When the gas-phase ligand exchange CoCl2 + Al(N(CH3)2)3 → Co(N(CH3)2)Cl + Al(N(CH3)2)2Cl is calculated with transition-state theory with Eckart tunneling on PBE0-D3(BJ)//ωB97X-D3(BJ) (remark: not checked against measurements; in ωB97M-V at 300 °C it's limited by collisions, so only an upper bound; part of the path wasn't followed, so the barrier may be higher; overstated, as the saddle lies below the reactants; the pair may be trapped as a complex), the log10 of the high-pressure-limit rate constant (cm³ molecule⁻¹ s⁻¹) at 100 °C is -9.6, the log10 of the high-pressure-limit rate constant (cm³ molecule⁻¹ s⁻¹) at 200 °C is -9.5, the log10 of the high-pressure-limit rate constant (cm³ molecule⁻¹ s⁻¹) at 300 °C is -9.5 and the log10 of the high-pressure-limit rate constant (cm³ molecule⁻¹ s⁻¹) at 400 °C is -9.5.
When an O atom (bonded to 1 In and 2 Ga; 2.54 Å from the defect) at interstitial H (charge -1; as H on metal; nearest metals Ga at 1.6 Å, Ga at 2.7 Å, Ga at 2.9 Å, Zn at 3.2 Å and Zn at 3.4 Å) in a-In–Ga–Zn–O with cation ratio In:Ga:Zn = 1:2:1 is calculated with r²SCAN (remark: not checked against measurements; a learned potential made the glass; usually not the lowest form at this charge; without the cell's charged background, about 0.2 eV higher per unit of positive charge; with the core hole its sign may differ), the initial-state ΔBE(O 1s) vs. the O mean in the defect-free film is 0.37 eV and the O 1s binding energy shift without final-state effects, relative to the same atom in the absence of the defect is -0.08 eV.
When interstitial Pd in InAlP2 (P-4m2) (in the growth that favours it most, with chemical potentials relative to the elements of -0.79 eV for Pd) is calculated with r2SCAN with HSE06 band edges (remark: a lower state may be missing; the defect may not keep this charge in a larger cell; an unsure finite-size correction; not checked against measurements), the formation energy in the +3 charge state with the Fermi level at the valence band maximum is 2.02 eV.
When a Ga atom (bonded to 5 O; 3.34 Å from the defect) at interstitial H (charge -1; as a hydroxyl; nearest metals Zn at 2.2 Å, In at 2.4 Å, In at 2.6 Å, In at 2.8 Å and Ga at 3.3 Å) in amorphous In-Ga-Zn oxide (In:Ga:Zn = 2:3:1) is calculated with HSE06 on r2SCAN geometries (remark: such values missed their lab check; a learned potential made the glass; metals trap two of the electrons, and in HSE06 such forms are almost never as stable as charge +1), the ⁷¹Ga QCC (C_Q) is -17.4 MHz.
When the reaction Ni(CH2CHCH2)(Cp)* → Ni(cyclo[CCHCHCHCH])(CH2CHCH2)* + H* on Ni/Si-terminated NiSi(111) precovered with 1.7 CH2CHCH2 per nm² (A = 1.16 nm²) is calculated with RPBE//rev-vdW-DF2 (remark: the barrier may be far too high, as the path may not begin at the reactant's lowest pose), the activation energy (Ea) relative to the adsorbed reactant state is 1.08 eV and the apparent activation energy relative to the gas-phase reactant is 0.81 eV.
We ran ωB97X-D3(BJ) on an intermediate of the gas-phase oxidative addition IrCl3 + SiH2Cl2 → IrH(SiHCl2)Cl3 (triplet, with both the old and the new bonds) and found that its Si–H distance (bond broken in the reaction) is 1.67 Å, its MBO of the Si–H bond that breaks in the reaction is 0.52, its Ir-Si internuclear distance for the bond formed in going from reactants to products is 2.31 Å, its Mayer bond order of the new Ir–Si bond made by the reaction is 0.67, its Ir-H internuclear distance for the bond formed in going from reactants to products is 1.73 Å and its Mayer bond order of the new Ir–H bond made by the reaction is 0.41.
We ran r2SCAN molecular dynamics on one impact of a neutral 50 eV Ar atom on clean Si0.5Ge0.5(100)-p(2×2) surface with buckled dimers (incident at 55° from the normal, on a line that passes 0.66 Å from Si 3.0 Å below the top and 1.91 Å from Si 1.8 Å below the top, slab at 0 K, depths below the host's highest atom, negative above it) (remark: one trajectory, not a mean) and found that its depth of the incident particle at 0.8 fs is -2.14 Å, its depth of the incident particle at 5 fs is -1.77 Å, its depth of the incident particle at 9.2 fs is -1.39 Å, its depth of the incident particle at 13.4 fs is -1.02 Å, its depth of the incident particle at 17.6 fs is -0.65 Å and its depth of the incident particle at 21.8 fs is -0.29 Å.
We ran HSE06 on r2SCAN geometries on Si2N2O (Cmc21) (sinoite-type structure with c < b < a, uniaxial tensile loading along [001], all other stress components relaxed to zero) (remark: on a coarse k-mesh that may miss the band edges) and found that its bandgap at the r2SCAN peak stress is 3.46 eV.
We ran LDA on r2SCAN+rVV10 geometries on a vacuum-separated HfO2 (101) slab containing 6 cation planes and constructed from the tetragonal structure (space group P42/nmc) (indexed on a 3.6 × 3.6 × 5.2 Å cell, with 2 H2O taken up on each face, doped with 1 Al for Hf and 1 interstitial H per 45 Å² cell, dopants in the outermost cation layer at the face with the lower vacuum level before doping) (remark: not checked against measurements; the doped film is only metastable; sensitive to the arrangement of H) and found that its change with doping in E_vac(high) − E_vac(low), with high and low denoting the faces as ranked before doping is 0.30 eV.
When an O atom (in C3H6O2; bonded to C, and to Si of the surface) of reacted EtCOOH (turned into C4H9O2 (with CH3 from the slab, on Si)) on a-SiO2 carrying 2.1 trimethylsilyloxy groups and 2.1 OH per square nanometre (0.69 nm⁻² coverage) is calculated with r2SCAN ΔSCF on r2SCAN+rVV10 geometries (remark: not checked against measurements; one small patch, and a learned potential made the glass; the surface is metastable, as it has a lower form; other products may be lower), the ΔEB(O 1s) relative to gaseous CH3CH2COOH, O bonded to C is -1.50 eV, the initial-state part of the O 1s shift (relative to O bonded to C in gaseous EtCOOH) is -0.32 eV and the final-state (screening) part of the O 1s shift (relative to O bonded to C in gaseous EtCOOH) is -1.18 eV.
We ran r²SCAN on an O atom (bonded to 3 Ga at 1.88 to 1.91 Å) in non-crystalline Ga-Zn oxide of metal composition Ga:Zn = 5:1 (no defects, quench #5) (remark: such values missed their lab check; a learned potential made the glass) and found that its ¹⁷O QCC (C_Q) is 6.08 MHz and its electric-field-gradient (EFG) asymmetry η is 0.39.
When the second transition state in the aqueous cleavage of the Zn-O bond of Zn(OH)(H2O)2-OZn(OH)(H2O)2 (a cluster model of an oxide of In, Ga, Zn or Sn, such as IGZO or ITO) by two HF (3 further explicit waters, etchant at 1 mol/L, its parts already together, a path on which the metal first binds the new group; at this point: Zn-F forms) is calculated with B3LYP-D4/C-PCM, the Zn-O bond distance (bond to the leaving group) is 2.020 Å, the absolute value of the imaginary frequency is 95 1/cm, the zinc–fluorine separation along the forming bond is 2.577 Å and the angle between the incoming and leaving groups at the reaction center is 93 deg.
When gaseous SiMe2Cl2 (name: dichlorodimethylsilane) is calculated with binary-encounter-Bethe (BEB) theory on G0W0 levels//ωB97X-D3(BJ) (remark: not checked against measurements), the total electron-impact ionization cross section at 100 eV is 15.3 Å², the total electron-impact ionization cross section at 200 eV is 11.8 Å², the total electron-impact ionization cross section at 500 eV is 6.74 Å² and the total electron-impact ionization cross section at 1000 eV is 4.03 Å².
We ran r2SCAN+rVV10 on an F atom (in F5W; bonded to W; accepting an H bond from O; one of 4 alike) of the adsorbed product of the step O-H* + WF6 → O-WF5* + HF on OH-covered 4H-SiC (0001) face (one OH per topmost silicon atom) (1.02 nm⁻² coverage) (remark: an idealized termination; the product may have lower forms) and found that its fluorine–tungsten bond length is 1.88 Å, its d(H···A) of the H-bond accepted from O is 1.71 Å and its height z (z = 0 at the top heavy atom of the adsorbate-free surface) is 2.0 Å.
We ran rev-vdW-DF2 on an ordered monolayer of the thiol C12H26S (R-SH → RS* + ½ H2, R = dodecyl) on pristine Cu(110) (molecules packed at 3.72 per nm², 1 to a cell) (remark: this kind of calculation missed its lab check; without the metal adatoms that real thiolates bind; such changes were mostly too negative; a thicker slab binds a little more weakly) and found that its work function shift relative to the uncoated surface is -0.78 eV.
When a bilayer of ZrSSe (Se-Zr-S from the bottom) on ZrSe2 in AbC AcB stacking (sites lettered from the bottom, anions in capitals, strained to a common lattice) is calculated with optB86b-vdW (remark: not checked against measurements), the potential step (top vacuum minus bottom vacuum) is 132.8 mV, the interlayer shear phonon frequency with the layers treated as rigid is 14.9 1/cm and the interlayer breathing mode frequency in the rigid-layer approximation is 33.9 1/cm.
We ran r2SCAN+rVV10 on one C atom on free-standing graphene with a divacancy (remark: barely checked against measurements; a lower site may be missing) and found that its binding energy at the most stable site (relative to the free atom, positive if bound) is 8.03 eV and its ΔE vs a pristine-sheet adatom (deepest site) is -7.03 eV.
When the recoil ejection of AlF from the surface of initially bare α-Al2O3(0001), then modified (O replaced by 2 F: 5.1 per nm²) (kick along the outward normal to the group AlF as a whole, which has 2 Al-O and 2 Al-F bonds to the surface and whose Al lies 1.15 Å below the highest atom, 1.37 nm² cell at 0 K, one trajectory after a recoil of 7.644 eV) is calculated with r2SCAN molecular dynamics (remark: may be off, as the trajectory didn't conserve energy well), the angle of departure from the surface normal as the recoiling AlF3 comes clear is 46 deg, the in-plane centre-of-mass kinetic energy of the AlF3 group as it comes free is 0.24 eV, the internal (rotational + vibrational) kinetic energy of the ejected AlF3 as it comes clear is 0.47 eV, the E_kin of the slab at the instant the ejected AlF3 clears the surface is 0.86 eV and the maximum atomic displacement in the slab as the AlF3 clears the surface is 0.58 Å.
When a surface Ir atom (bonded to 9 Ir, and to 2 C of the adsorbate; 0.2 Å above the adsorbate-free surface's top heavy atom; one of 2 alike) beside reacted MgCp2 (split into C5H5Mg (on Ir) and C5H5 (on Ir)) on pristine Ir(111) (0.98 nm⁻² coverage) is calculated with PBEsol ΔSCF on r2SCAN+rVV10 geometries (remark: its lab check passed, but had no case like this; other products may be lower), the Ir 4f7/2 core-level binding energy relative to EF (calibrated against one experimental peak) is 60.62 eV and the iridium 4f7/2 core-electron binding energy shift (ΔCEBE) from the same level in the substrate is -0.19 eV.
When a C atom (bonded to H, 2 C and Mo; one of 4 alike) of intact adsorbed Mo(C6H6)2 on pristine Mo(110) (0.89 nm⁻² coverage) is calculated with r2SCAN on r2SCAN+rVV10 geometries (remark: partly dissociated, with a bond stretched by over 18%), the Bader charge on C in the ground state is -0.24 e, the Bader charge on core-ionised C, counting the hole's positive charge is -1.19 e, the adsorbate Bader electron gain in the core-hole state (overstates charge transfer) is 0.85 and the spread of the C 1s initial-state shifts across like atoms (highest minus lowest) is 0.45 eV.
When an O atom (bonded to 1 In, 1 Ga and 2 Zn; 2.84 Å from the defect) at an O vacancy (charge 0; the missing O was bonded to 3 In and 1 Zn; nearest metals In at 1.9 Å, Zn at 2.3 Å, In at 2.4 Å, In at 2.5 Å and Zn at 2.8 Å) in a-In–Ga–Zn–O with cation ratio In:Ga:Zn = 2:1:3 is calculated with r²SCAN (remark: such values missed their lab check; a learned potential made the glass; it may ionize in a larger cell), the ¹⁷O QCC (C_Q) is -2.28 MHz and the electric-field-gradient (EFG) asymmetry η is 0.76.
We ran ωB97M-V/SMD//B3LYP-D4 on the aqueous Ge–O bond-breaking reaction between H2O and Ge(OH)3-OSiH3 (a molecular model of the oxide of SiGe) (1 extra explicit H2O, pure water, associative mechanism) (remark: this method missed its lab check) and found that its free energy of activation ΔG_act (25 °C, max. rise from reactants or any prior minimum) is 79.1 kJ/mol and its lg(k/s⁻¹) per bond from Eyring theory in pure H2O at 25 °C is -1.1.
When [La(C2H3O2)2(H2O)5]+ in water (capped square antiprismatic, singlet, ligand bound by 4 carboxyl O; ligand, in any protonation state: acetate) is calculated with B3LYP-D4/C-PCM with 12 explicit outer waters, the average La–O(carboxyl) bond length is 2.671 Å, the d_avg(La–OH₂) is 2.647 Å, the total number of HBs donated to the outer solvating waters is 10 and the count of accepted hydrogen bonds from outer-sphere water is 8.
We ran RPBE on diffusion of the pair of substitutional Sn and a vacancy on Cu sites along the (112)[1-10] symmetric tilt grain boundary in θ-CuAl2 (remark: not checked against measurements; the defect's lowest form includes an antisite, and might come apart) and found that its defect segregation energy, E_seg, from the CuAl2 bulk to the boundary (negative for attraction) is -0.60 eV.